{"formula": "ZnPb", "sg": "Pm-3m", "xc": "AM05", "remark": "doubtful", "density of states within about 0.4 eV of the Fermi level [states/eV per atom]": 0.450}
{"formula": "NbWCN", "sg": "Pmma", "case": "Mo substituting for W, 25% Mo", "xc": "DFT-PBEsol", "density of states within about 0.4 eV of the Fermi level [states/eV per atom]": 0.270}
{"formula": "ordered Sn0.125Si0.875", "sg": "P3m1", "case": "neutral V_Si (site 1 of 7), supercell size: 32 atoms", "xc": "DFT-PBE", "density of states within about 0.4 eV of the Fermi level [states/eV per atom]": 0.159}
{"formula": "zirconium carbosulfide MAX phase", "sg": "P63/mmc", "xc": "DFT-r2SCAN", "density of states within about 0.4 eV of the Fermi level [states/eV per atom]": 0.229}